Simulation summary

[r²SCAN] double perovskite La2LiNbO6: nearest-neighbour Nb–O distance = 1.98 Å, nearest-neighbour Li–O distance = 2.14 Å, nearest-neighbour La–O distance = 2.39 Å
[r²SCAN] moganite (O2Si) [C2/c]: nearest-neighbour Si–O distance = 1.61 Å
[r²SCAN] O6Se2Zr [P2_1/c]: nearest-neighbour Se–O distance = 1.69 Å, nearest-neighbour Zr–O distance = 2.06 Å
[r²SCAN+rVV10] Ag2SeSnTe2 [Cmc2_1]: nearest-neighbour Sn–Se distance = 2.63 Å, nearest-neighbour Ag–Se distance = 2.66 Å, nearest-neighbour Sn–Te distance = 2.72 Å
[r²SCAN+U] FeO6TeY [P-31c]: nearest-neighbour Te–O distance = 1.92 Å, nearest-neighbour Fe–O distance = 2.02 Å, nearest-neighbour Y–O distance = 2.30 Å
[r²SCAN] Cu2HgS3SiTe [Cm]: nearest-neighbour Si–S distance = 2.15 Å, nearest-neighbour Cu–S distance = 2.31 Å, nearest-neighbour Si–Te distance = 2.51 Å, nearest-neighbour Hg–S distance = 2.55 Å
[r²SCAN+U] F6K2Ni [Fm-3m]: nearest-neighbour Ni–F distance = 1.78 Å, nearest-neighbour K–F distance = 2.85 Å
[r²SCAN+rVV10] F12PdSb2 [P-1]: nearest-neighbour Sb–F distance = 1.85 Å, nearest-neighbour Pd–F distance = 2.00 Å
[r²SCAN+rVV10] K3As2Br9 [P63/m]: nearest-neighbour As–Br distance = 2.49 Å, nearest-neighbour K–Br distance = 3.29 Å
[r²SCAN+rVV10] K2RaSnTe4 [I-42m]: nearest-neighbour Sn–Te distance = 2.79 Å, nearest-neighbour K–Te distance = 3.44 Å, nearest-neighbour Ra–Te distance = 3.53 Å
[r²SCAN] LiO3Ta [R-3c]: nearest-neighbour Li–O distance = 1.96 Å, nearest-neighbour Ta–O distance = 1.98 Å
[r²SCAN] CuSeO4 [Pnma]: nearest-neighbour Se–O distance = 1.62 Å, nearest-neighbour Cu–O distance = 1.91 Å
[r²SCAN] Y2Zr2O7 [Fd-3m]: nearest-neighbour Zr–O distance = 2.08 Å, nearest-neighbour Y–O distance = 2.27 Å
[r²SCAN+U] Na3Co2SbO6 [C2/m]: nearest-neighbour Sb–O distance = 2.01 Å, nearest-neighbour Co–O distance = 2.14 Å, nearest-neighbour Na–O distance = 2.34 Å
[r²SCAN+U] Eu2O4V [C2/m]: nearest-neighbour V–O distance = 1.88 Å, nearest-neighbour Eu–O distance = 2.34 Å
[r²SCAN] Ba5Nb2O10 [Cmc2_1]: nearest-neighbour Nb–O distance = 1.88 Å, nearest-neighbour Ba–O distance = 2.48 Å